* α-cristobalite SiO2(101) with 4.9 single silanols per nm², B atom (bonded to 3 Br, and to O of the surface) of intact adsorbed BBr3, coverage 0.61 per nm²: PBEsol ΔSCF on r2SCAN+rVV10 geometries (remark: its lab check passed, but had no case like this) B 1s XPS binding energy referred to the vacuum level of the surface before adsorption and calibrated to a single measured peak 198.49 eV
* gaseous boron trifluoride (BF3), B atom (bonded to 3 F), molecule in isolation: HSE06 ΔSCF on r2SCAN+rVV10 geometries B 1s binding energy (referenced to the vacuum level, calibrated to one measured line) 202.86 eV, E_B(B 1s) − E_B(B 1s of B bonded to 3 Cl in gas-phase BCl3) 2.88 eV
* F/a-Al2O3 at 7.2 F atoms nm⁻², B atom (bonded to 3 F, and to O of the surface) of intact adsorbed BF3, adsorbate coverage of 0.90 per nm²: HSE06 ΔSCF on r2SCAN+rVV10 geometries (remark: its lab check passed, but had no case like this; one small patch, and a learned potential made the glass; the surface is metastable, as it has a lower form; a bond of the surface opens) B 1s XPS binding energy referred to the vacuum level of the surface before adsorption and calibrated to a single measured peak 201.14 eV
* a-InGaZnO4 functionalized with OH at 6.9 groups/nm², B atom (bonded to 3 F, and to O of the surface) of intact adsorbed BF3, adsorbate coverage of 0.86 per nm²: r2SCAN ΔSCF on r2SCAN+rVV10 geometries (remark: its lab check passed, but had no case like this; one small patch, and a learned potential made the glass; the surface is metastable, as it has a lower form; partly dissociated, with a bond stretched by over 18%; a bond of the surface opens) B 1s XPS binding energy referred to the vacuum level of the surface before adsorption and calibrated to a single measured peak 198.80 eV
* bare NiSi(010), in the setting Pnma, whose b is the shortest axis, B atom (bonded to 3 Cl, and to Si of the surface) of intact adsorbed BCl3, coverage 0.89 per nm²: PBEsol ΔSCF on r2SCAN+rVV10 geometries (remark: its lab check passed, but had no case like this; the thin slab distorts; the surface is metastable, as it has a lower form; at best metastable, as a reacted form is lower) B 1s binding energy (referenced to the Fermi level, calibrated to one measured line) 191.49 eV
* clean Co(0001), B atom (in BCl; bonded to Cl, and to 3 Co of the surface) of reacted BCl3 (split into BCl (on Co) and 2 × Cl (on Co)), adsorbate coverage of 1.19 per nm²: PBEsol ΔSCF on r2SCAN+rVV10 geometries (remark: its lab check passed, but had no case like this; other products may be lower) B 1s binding energy (referenced to the Fermi level, calibrated to one measured line) 189.38 eV
* clean Ru(0001), B atom (bonded to 3 Cl, and to 3 Ru of the surface) of intact adsorbed BCl3, adsorbate coverage of 0.99 per nm²: r2SCAN ΔSCF on r2SCAN+rVV10 geometries (remark: its lab check passed, but had no case like this; at best metastable, as a reacted form is lower) B 1s binding energy (referenced to the Fermi level, calibrated to one measured line) 191.76 eV
* clean W(110), B atom (in BCl; bonded to Cl, and to 4 W of the surface) of reacted BCl3 (split into BCl (on W) and 2 × Cl (on W)), adsorbate coverage of 0.88 per nm²: r2SCAN ΔSCF on r2SCAN+rVV10 geometries (remark: its lab check passed, but had no case like this; other products may be lower) B 1s binding energy (referenced to the Fermi level, calibrated to one measured line) 188.23 eV
* clean m-HfO2(-111), B atom (bonded to 4 H and B; one of 2 alike) of intact adsorbed B2H6, adsorbate coverage of 0.76 per nm²: r2SCAN ΔSCF on r2SCAN+rVV10 geometries (remark: its lab check passed, but had no case like this; at best metastable, as a reacted form is lower) B 1s XPS binding energy referred to the vacuum level of the surface before adsorption and calibrated to a single measured peak 196.04 eV
* bare monoclinic ZrO2(-111), B atom (in B2H6; bonded to 3 H, and to O of the surface) of reacted B2H6 (rearranged), coverage 0.75 per nm²: r2SCAN ΔSCF on r2SCAN+rVV10 geometries (remark: its lab check passed, but had no case like this; other products may be lower) B 1s XPS binding energy referred to the vacuum level of the surface before adsorption and calibrated to a single measured peak 195.44 eV
* clean Mo(110), B atom (in BCl2; bonded to 2 Cl, and to 3 Mo of the surface) of the adsorbed product of the step BCl3 → BCl2* + Cl*, adsorbate coverage of 0.89 per nm²: PBEsol ΔSCF on r2SCAN+rVV10 geometries (remark: its lab check passed, but had no case like this; the product may have lower forms) B 1s binding energy (referenced to the Fermi level, calibrated to one measured line) 190.04 eV
* TiN(111)/orthorhombic Hf0.5Zr0.5O2/TiN(111) stack with 5.6 additional O atoms per nm², added B atom (bonded to 1 O at 1.49 Å, 3 Ti at 2.18 to 2.31 Å and 1 Hf at 2.36 Å; 1.6 Å into the orthorhombic Hf0.5Zr0.5O2 from the electrode's outer plane that the polarization points towards) at interstitial B (1.6 Å into the orthorhombic Hf0.5Zr0.5O2 from the electrode's outer plane that the polarization points towards) in a stack: PBEsol ΔSCF on r2SCAN geometries (remark: atoms' shifts narrowly missed their lab check; one small model of the interface; the oxide has a head-to-head domain wall; includes a wider rearrangement of the stack; atoms move off their sites; the oxide's binding energies are probably too high) B 1s binding energy relative to the Fermi level, calibrated to one measured line 188.75 eV
* F-terminated Si(100)-(2×1) (one F per dimer atom), B atom (in BCl2; bonded to 2 Cl, and to F of the surface) of reacted BCl3 (split into BCl2F (with F from the slab, with no bond to the surface) and Cl (on Si)), adsorbate coverage of 0.85 per nm²: PBEsol ΔSCF on r2SCAN+rVV10 geometries (remark: its lab check passed, but had no case like this; other products may be lower; less sure, as electrons probably drifted into a level that the hole pulls down) B 1s XPS binding energy referred to the vacuum level of the surface before adsorption and calibrated to a single measured peak 199.81 eV
* β-Si3N4 (0001) with surface densities of 6.0 nm⁻² for NH2 and 6.0 nm⁻² for NH, B atom (bonded to 3 C, and to N of the surface) of intact adsorbed BMe3, adsorbate coverage of 0.67 per nm²: PBEsol ΔSCF on r2SCAN+rVV10 geometries (remark: its lab check passed, but had no case like this) B 1s XPS binding energy referred to the vacuum level of the surface before adsorption and calibrated to a single measured peak 192.45 eV
* SiO2 on Si0.5Ge0.5(001) pseudomorphic to Si, added B atom (bonded to 2 Si at 1.94 to 1.97 Å and 1 Ge at 2.07 Å; 1.1 Å into the Si0.5Ge0.5 from the interface) at a Si dangling bond (backed by two Si and one Ge, a centre of the Pb family) with B in place of the Si (charge -1; spin moment 1 μB; 1.1 Å into the Si0.5Ge0.5 from the interface) in a stack: HSE06 ΔSCF (remark: atoms' shifts narrowly missed their lab check; one small model of the interface; the alloy is an ordered stand-in; the mean of any spin-split line) boron 1s core-electron binding energy (ref. Si0.5Ge0.5 VBM, single-line experimental calibration) 186.92 eV
* gaseous trimethoxyborane (B(OMe)3), B atom (bonded to 3 O), molecule in isolation: RPBE ΔSCF on r2SCAN+rVV10 geometries B 1s binding energy (referenced to the vacuum level, calibrated to one measured line) 197.85 eV, E_B(B 1s) − E_B(B 1s of B bonded to 3 Cl in gas-phase BCl3) -2.13 eV
* clean Ir(111), B atom (in C2H6B; bonded to 2 C, and to 3 Ir of the surface) of reacted BMe3 (split into C2H6B (on Ir) and CH3 (on Ir)), adsorbate coverage of 0.98 per nm²: RPBE ΔSCF on r2SCAN+rVV10 geometries (remark: its lab check passed, but had no case like this; other products may be lower) B 1s binding energy (referenced to the Fermi level, calibrated to one measured line) 188.75 eV
* bare TiN(100) surface, B atom (bonded to 3 Cl, and to N of the surface) of intact adsorbed BCl3, adsorbate coverage of 0.86 per nm²: r2SCAN ΔSCF on r2SCAN+rVV10 geometries (remark: its lab check passed, but had no case like this) B 1s binding energy (referenced to the Fermi level, calibrated to one measured line) 192.93 eV
* gaseous boron tribromide (BBr3), B atom (bonded to 3 Br), molecule in isolation: RPBE ΔSCF on r2SCAN+rVV10 geometries B 1s binding energy (referenced to the vacuum level, calibrated to one measured line) 199.24 eV, E_B(B 1s) − E_B(B 1s of B bonded to 3 Cl in gas-phase BCl3) -0.74 eV
* bare C54-TiSi2(001), B atom (in B2H6; bonded to 3 H, and to Si and Ti of the surface) of reacted B2H6 (rearranged), coverage 0.64 per nm²: RPBE ΔSCF on r2SCAN+rVV10 geometries (remark: its lab check passed, but had no case like this; the thin slab distorts; the surface is metastable, as it has a lower form; other products may be lower) B 1s binding energy (referenced to the Fermi level, calibrated to one measured line) 189.17 eV
* uncovered (111) face of CoSi2 with a terminal silicon–cobalt–silicon trilayer, B atom (bonded to 3 Cl, and to Co of the surface) of intact adsorbed BCl3, adsorbate coverage of 0.91 per nm²: RPBE ΔSCF on r2SCAN+rVV10 geometries (remark: its lab check passed, but had no case like this; at best metastable, as a reacted form is lower) B 1s binding energy (referenced to the Fermi level, calibrated to one measured line) 192.10 eV
* 4H-SiC(0001), with one OH on each top Si atom, B atom (bonded to 3 F, and to O of the surface) of intact adsorbed BF3, coverage 1.02 per nm²: HSE06 ΔSCF on r2SCAN+rVV10 geometries (remark: its lab check passed, but had no case like this; an idealized termination) B 1s XPS binding energy referred to the vacuum level of the surface before adsorption and calibrated to a single measured peak 199.32 eV
* clean Rh(111), B atom (bonded to 3 C, and to 3 Rh of the surface) of intact adsorbed BMe3, adsorbate coverage of 1.01 per nm²: RPBE ΔSCF on r2SCAN+rVV10 geometries (remark: its lab check passed, but had no case like this) B 1s binding energy (referenced to the Fermi level, calibrated to one measured line) 189.06 eV
* hydroxylated wurtzite ZnO(0001) surface with 5.6 OH per nm² in bridge sites, B atom (in BCl; bonded to Cl, and to 2 O of the surface) of reacted BCl3 (split into BCl (on O) and 2 × Cl (on Zn)), adsorbate coverage of 0.92 per nm²: HSE06 ΔSCF on r2SCAN+rVV10 geometries (remark: its lab check passed, but had no case like this; the slab has an unscreened polarization field; the slab's own field lowers the top's lines by roughly 0.2 eV against the substrate's; other products may be lower) B 1s XPS binding energy referred to the vacuum level of the surface before adsorption and calibrated to a single measured peak 195.71 eV